[r2SCAN] YZnGe [P-6m2, no. 187]: real part of the dielectric function at 633 nm = 7.0, imaginary part of the dielectric constant at a wavelength of 633 nm = 19
[r2SCAN] ZrTi2NbN4 [P2/m, no. 10]: real part of the dielectric function at 633 nm = -14, imaginary part of the dielectric constant at a wavelength of 633 nm = 4.1
[r2SCAN] Sr2Pd4BiAs3 [P-4m2, no. 115]: real part of the dielectric function at 633 nm = -7.3, imaginary part of the dielectric constant at a wavelength of 633 nm = 7.9
[r2SCAN] Sc8CO3S3 [R-3m]: real part of the dielectric function at 633 nm = -3.5, imaginary part of the dielectric constant at a wavelength of 633 nm = 8.8
[r2SCAN] Hf6RhBi2 [P-62m, no. 189]: real part of the dielectric function at 633 nm = 0.26, imaginary part of the dielectric constant at a wavelength of 633 nm = 23
[r2SCAN] PdPtCuAg [R3m, no. 160]: real part of the dielectric function at 633 nm = -7.6, imaginary part of the dielectric constant at a wavelength of 633 nm = 18
[r2SCAN+rVV10] AuGeBi [C2, no. 5]: real part of the dielectric function at 633 nm = -2.1, imaginary part of the dielectric constant at a wavelength of 633 nm = 37
[r2SCAN] Y2Pt4InAl3 [P-4m2, no. 115]: real part of the dielectric function at 633 nm = -7.3, imaginary part of the dielectric constant at a wavelength of 633 nm = 13
[r2SCAN+rVV10] Ba2SrSb2 [P4/mbm]: real part of the dielectric function at 633 nm = 12, imaginary part of the dielectric constant at a wavelength of 633 nm = 5.6
[r2SCAN] Fe4Al3Si [P4/mmm]: real part of the dielectric function at 633 nm = 2.6, imaginary part of the dielectric constant at a wavelength of 633 nm = 17
[r2SCAN] SrCu2 [I41/amd, no. 141]: real part of the dielectric function at 633 nm = -4.8, imaginary part of the dielectric constant at a wavelength of 633 nm = 15
[r2SCAN] TiFeAl5 [P4/mmm]: real part of the dielectric function at 633 nm = 0.98, imaginary part of the dielectric constant at a wavelength of 633 nm = 19
[r2SCAN] Ca2MgCu3 [P63/mmc]: real part of the dielectric function at 633 nm = -14, imaginary part of the dielectric constant at a wavelength of 633 nm = 6.0
[r2SCAN] MgAuZn2 [Pmmn]: real part of the dielectric function at 633 nm = -6.8, imaginary part of the dielectric constant at a wavelength of 633 nm = 27
[r2SCAN] TiRh3Ge2 [P63/mmc, no. 194]: real part of the dielectric function at 633 nm = 17, imaginary part of the dielectric constant at a wavelength of 633 nm = 27
[r2SCAN] CaScRh2 [P4/mmm, no. 123]: real part of the dielectric function at 633 nm = -6.1, imaginary part of the dielectric constant at a wavelength of 633 nm = 11
[r2SCAN] VCrB2 [Amm2, no. 38]: real part of the dielectric function at 633 nm = -0.21, imaginary part of the dielectric constant at a wavelength of 633 nm = 21
[r2SCAN] Ga7Sn6 [R-3m, no. 166]: real part of the dielectric function at 633 nm = -45, imaginary part of the dielectric constant at a wavelength of 633 nm = 27
[r2SCAN] LaRh6As4 [P-6m2, no. 187]: real part of the dielectric function at 633 nm = 10, imaginary part of the dielectric constant at a wavelength of 633 nm = 23
[r2SCAN] Hf4Co2AsP [Pm, no. 6]: real part of the dielectric function at 633 nm = 3.6, imaginary part of the dielectric constant at a wavelength of 633 nm = 16
[r2SCAN] Sc4SnS2 [Cmcm, no. 63]: real part of the dielectric function at 633 nm = 1.2, imaginary part of the dielectric constant at a wavelength of 633 nm = 12
[r2SCAN] Sr2PdAgAl4 [Amm2]: real part of the dielectric function at 633 nm = -2.5, imaginary part of the dielectric constant at a wavelength of 633 nm = 10
[r2SCAN+rVV10] Ba3Ge2Bi2 [Immm, no. 71]: real part of the dielectric function at 633 nm = 4.7, imaginary part of the dielectric constant at a wavelength of 633 nm = 8.0
[r2SCAN] Pd12InBi3 [P4/mmm]: real part of the dielectric function at 633 nm = -6.6, imaginary part of the dielectric constant at a wavelength of 633 nm = 37
[r2SCAN+rVV10] Ag3IrI2Cl6 [C2/m, no. 12]: real part of the dielectric function at 633 nm = 2.3, imaginary part of the dielectric constant at a wavelength of 633 nm = 1.4
[r2SCAN] PaPtCu [P63/mmc, no. 194]: real part of the dielectric function at 633 nm = 4.8, imaginary part of the dielectric constant at a wavelength of 633 nm = 20
[r2SCAN] Ca2Au3Sn [Pmm2, no. 25]: real part of the dielectric function at 633 nm = 0.88, imaginary part of the dielectric constant at a wavelength of 633 nm = 12
[r2SCAN] Sc6Ni5Ge [Immm]: real part of the dielectric function at 633 nm = 2.0, imaginary part of the dielectric constant at a wavelength of 633 nm = 7.8
[r2SCAN] Pd3Ag2Au6 [C2/m, no. 12]: real part of the dielectric function at 633 nm = -7.3, imaginary part of the dielectric constant at a wavelength of 633 nm = 14
[r2SCAN] Y2RhZn3 [Cm, no. 8]: real part of the dielectric function at 633 nm = -8.2, imaginary part of the dielectric constant at a wavelength of 633 nm = 17
[r2SCAN] MgHf2Nb3N6 [C2/m, no. 12]: real part of the dielectric function at 633 nm = -4.3, imaginary part of the dielectric constant at a wavelength of 633 nm = 14
[r2SCAN] Hf8C5N3 [R-3m, no. 166]: real part of the dielectric function at 633 nm = 0.59, imaginary part of the dielectric constant at a wavelength of 633 nm = 4.4